Compound	System	Method	Remark	⁷¹Ga NMR quadrupolar coupling parameter C_Q [MHz]	EFG asymmetry parameter η
non-crystalline Ga-Zn oxide of metal composition Ga:Zn = 5:1	Ga atom (bonded to 4 O; 3.66 Å from the defect) at an O vacancy (charge 0; the missing O was bonded to 3 Ga; nearest metals Ga at 1.5 Å, Ga at 1.6 Å, Ga at 2.8 Å, Ga at 3.1 Å and Ga at 3.7 Å)	r²SCAN	such values missed their lab check; a learned potential made the glass	15.7	0.71
Ga2O3 with an amorphous structure	Ga atom (bonded to 4 O; 3.34 Å from the defect) at an O vacancy (charge +2; the missing O was bonded to 3 Ga; nearest metals Ga at 1.9 Å, Ga at 2.4 Å, Ga at 2.7 Å, Ga at 3.0 Å and Ga at 3.2 Å)	r²SCAN	such values missed their lab check; a learned potential made the glass	12.6	0.65